Calculated properties

FeSi-type PtAl, after r2SCAN structural relaxation by LAK + Boltzmann transport with a constant mean free path (remark: the same calculation in r2SCAN missed its lab check) -> apparent carrier concentration from the magnitude of the mean Hall coefficient at 295 K 0.409 ×10²² cm⁻³, carrier Hall mobility normalised to a mean free path of 1 nm at 295 K 3.83 cm2/V·s
V3Co (space group Pm-3n), r2SCAN structure by r2SCAN + Boltzmann transport with a constant mean free path (remark: this method missed its lab check) -> apparent carrier concentration from the magnitude of the mean Hall coefficient at 295 K 5.89 ×10²² cm⁻³, carrier Hall mobility normalised to a mean free path of 1 nm at 295 K 0.763 cm2/V·s
tetragonal Y2Pd2In (space group P4/mbm), after r2SCAN structural relaxation by HSE06 + Boltzmann transport with a constant mean free path (remark: the same calculation in r2SCAN missed its lab check) -> apparent carrier concentration from the magnitude of the mean Hall coefficient at 295 K 6.06 ×10²² cm⁻³, carrier Hall mobility normalised to a mean free path of 1 nm at 295 K 0.451 cm2/V·s
L12 Al3Lu (space group Pm-3m), after r2SCAN structural relaxation by r2SCAN + spin-orbit coupling + Boltzmann transport with a constant mean free path (remark: the same calculation in r2SCAN missed its lab check) -> apparent carrier concentration from the magnitude of the mean Hall coefficient at 295 K 9.18 ×10²² cm⁻³, carrier Hall mobility normalised to a mean free path of 1 nm at 295 K 0.511 cm2/V·s
hexagonal MgGa2 (space group P6_3/mmc), after r2SCAN structural relaxation by r2SCAN + Boltzmann transport with a constant mean free path (remark: this method missed its lab check) -> apparent carrier concentration from the magnitude of the mean Hall coefficient at 295 K 1.37 ×10²² cm⁻³, carrier Hall mobility normalised to a mean free path of 1 nm at 295 K 2.63 cm2/V·s
CaBe2Ge2-type LaIr2Si2, after r2SCAN structural relaxation by r2SCAN + spin-orbit coupling + Boltzmann transport with a constant mean free path (remark: the same calculation in r2SCAN missed its lab check; so anisotropic that a polycrystal's value can lie far from the mean) -> apparent carrier concentration from the magnitude of the mean Hall coefficient at 295 K 4.07 ×10²² cm⁻³, carrier Hall mobility normalised to a mean free path of 1 nm at 295 K 0.933 cm2/V·s
L12 NbRh3, after r2SCAN structural relaxation by HSE06 + Boltzmann transport with a constant mean free path (remark: the same calculation in r2SCAN missed its lab check) -> apparent carrier concentration from the magnitude of the mean Hall coefficient at 295 K 5.65 ×10²² cm⁻³, carrier Hall mobility normalised to a mean free path of 1 nm at 295 K 1.03 cm2/V·s
BaPd2As2 (space group P4/mmm), r2SCAN structure by r2SCAN + Boltzmann transport with a constant mean free path (remark: this method missed its lab check) -> apparent carrier concentration from the magnitude of the mean Hall coefficient at 295 K 4.42 ×10²² cm⁻³, carrier Hall mobility normalised to a mean free path of 1 nm at 295 K 0.630 cm2/V·s
CaGaSn (space group P63/mmc), r2SCAN structure by r2SCAN + spin-orbit coupling + Boltzmann transport with a constant mean free path (remark: the same calculation in r2SCAN missed its lab check) -> apparent carrier concentration from the magnitude of the mean Hall coefficient at 295 K 0.191 ×10²² cm⁻³, carrier Hall mobility normalised to a mean free path of 1 nm at 295 K 3.28 cm2/V·s
orthorhombic CaNiGa2 (space group Cmcm), r²SCAN meta-GGA geometry, axes labelled b, c, a from longest to shortest by PBEsol + Boltzmann transport with a constant mean free path (remark: the same calculation in r2SCAN missed its lab check) -> apparent carrier concentration from the magnitude of the mean Hall coefficient at 295 K 11.5 ×10²² cm⁻³, carrier Hall mobility normalised to a mean free path of 1 nm at 295 K 0.433 cm2/V·s
orthorhombic Li2Tl (space group Cmcm), r²SCAN meta-GGA geometry, axes labelled b, c, a from longest to shortest by r2SCAN + spin-orbit coupling + Boltzmann transport with a constant mean free path (remark: the same calculation in r2SCAN missed its lab check) -> apparent carrier concentration from the magnitude of the mean Hall coefficient at 295 K 6.44 ×10²² cm⁻³, carrier Hall mobility normalised to a mean free path of 1 nm at 295 K 0.560 cm2/V·s
Y3Ni6Ga2 (space group Im-3m), r2SCAN structure by r2SCAN + Boltzmann transport with a constant mean free path (remark: this method missed its lab check; the bands' parts of the mean Hall coefficient nearly cancel, so unequal scattering could change even its sign) -> apparent carrier concentration from the magnitude of the mean Hall coefficient at 295 K 34.7 ×10²² cm⁻³, carrier Hall mobility normalised to a mean free path of 1 nm at 295 K 0.0716 cm2/V·s
tetragonal Sr2Cu6P5 (space group I4/mmm), after r2SCAN structural relaxation by r2SCAN + Boltzmann transport with a constant mean free path (remark: this method missed its lab check) -> apparent carrier concentration from the magnitude of the mean Hall coefficient at 295 K 0.528 ×10²² cm⁻³, carrier Hall mobility normalised to a mean free path of 1 nm at 295 K 3.87 cm2/V·s
hexagonal Hf5Ir3 (space group P6_3/mcm), after r2SCAN structural relaxation by r2SCAN + Boltzmann transport with a constant mean free path (remark: this method missed its lab check; so anisotropic that a polycrystal's value can lie far from the mean) -> apparent carrier concentration from the magnitude of the mean Hall coefficient at 295 K 1.10 ×10²² cm⁻³, carrier Hall mobility normalised to a mean free path of 1 nm at 295 K 2.68 cm2/V·s
CaRu2P2 (space group I4/mmm), r2SCAN structure by r2SCAN + Boltzmann transport with a constant mean free path (remark: this method missed its lab check; the bands' parts of the mean Hall coefficient nearly cancel, so unequal scattering could change even its sign) -> apparent carrier concentration from the magnitude of the mean Hall coefficient at 295 K 17.4 ×10²² cm⁻³, carrier Hall mobility normalised to a mean free path of 1 nm at 295 K 0.193 cm2/V·s
tetragonal YTe2 (space group P4/nmm), after r2SCAN structural relaxation by r2SCAN + spin-orbit coupling + Boltzmann transport with a constant mean free path (remark: the same calculation in r2SCAN missed its lab check; without dispersion, so weakly bound layers or chains may lie too far apart; may not be converged; so anisotropic that a polycrystal's value can lie far from the mean; numerically unsure, as it hardly conducts in one direction) -> apparent carrier concentration from the magnitude of the mean Hall coefficient at 295 K 0.378 ×10²² cm⁻³
rock-salt ScSe, after r2SCAN structural relaxation by HSE06 + Boltzmann transport with a constant mean free path (remark: the same calculation in r2SCAN missed its lab check; the lattice has imaginary phonons at 295 K in one or more functionals) -> apparent carrier concentration from the magnitude of the mean Hall coefficient at 295 K 3.07 ×10²² cm⁻³, carrier Hall mobility normalised to a mean free path of 1 nm at 295 K 2.13 cm2/V·s
hexagonal LaMgCu2 (space group P6_3/mmc), after r2SCAN structural relaxation by LAK + Boltzmann transport with a constant mean free path (remark: the same calculation in r2SCAN missed its lab check; so anisotropic that a polycrystal's value can lie far from the mean) -> apparent carrier concentration from the magnitude of the mean Hall coefficient at 295 K 4.29 ×10²² cm⁻³, carrier Hall mobility normalised to a mean free path of 1 nm at 295 K 1.10 cm2/V·s
LuPdGa2 (space group Cmcm), r2SCAN structure, axes a < c < b by HSE06 + Boltzmann transport with a constant mean free path (remark: the same calculation in r2SCAN missed its lab check) -> apparent carrier concentration from the magnitude of the mean Hall coefficient at 295 K 1.58 ×10²² cm⁻³, carrier Hall mobility normalised to a mean free path of 1 nm at 295 K 2.59 cm2/V·s
cubic LuPd3 (space group Pm-3m), after r2SCAN structural relaxation by r2SCAN + Boltzmann transport with a constant mean free path (remark: this method missed its lab check) -> apparent carrier concentration from the magnitude of the mean Hall coefficient at 295 K 2.00 ×10²² cm⁻³, carrier Hall mobility normalised to a mean free path of 1 nm at 295 K 2.32 cm2/V·s
D022 TaPd3 (space group I4/mmm), r2SCAN structure by PBEsol + Boltzmann transport with a constant mean free path (remark: the same calculation in r2SCAN missed its lab check) -> apparent carrier concentration from the magnitude of the mean Hall coefficient at 295 K 3.32 ×10²² cm⁻³, carrier Hall mobility normalised to a mean free path of 1 nm at 295 K 1.25 cm2/V·s
Th3P4-type La3Te4, after r2SCAN structural relaxation by r2SCAN + spin-orbit coupling + Boltzmann transport with a constant mean free path (remark: the same calculation in r2SCAN missed its lab check; without dispersion, so weakly bound layers or chains may lie too far apart) -> apparent carrier concentration from the magnitude of the mean Hall coefficient at 295 K 0.472 ×10²² cm⁻³, carrier Hall mobility normalised to a mean free path of 1 nm at 295 K 4.46 cm2/V·s
orthorhombic NaSi6 (space group Cmcm), r2SCAN-optimized geometry with lattice parameters a < b < c by r2SCAN + Boltzmann transport with a constant mean free path (remark: this method missed its lab check; so anisotropic that a polycrystal's value can lie far from the mean) -> apparent carrier concentration from the magnitude of the mean Hall coefficient at 295 K 1.02 ×10²² cm⁻³, carrier Hall mobility normalised to a mean free path of 1 nm at 295 K 2.66 cm2/V·s
HfGe2 (space group Cmcm), r2SCAN structure, axes c < a < b by PBEsol + Boltzmann transport with a constant mean free path (remark: the same calculation in r2SCAN missed its lab check; so anisotropic that a polycrystal's value can lie far from the mean) -> apparent carrier concentration from the magnitude of the mean Hall coefficient at 295 K 0.354 ×10²² cm⁻³, carrier Hall mobility normalised to a mean free path of 1 nm at 295 K 8.16 cm2/V·s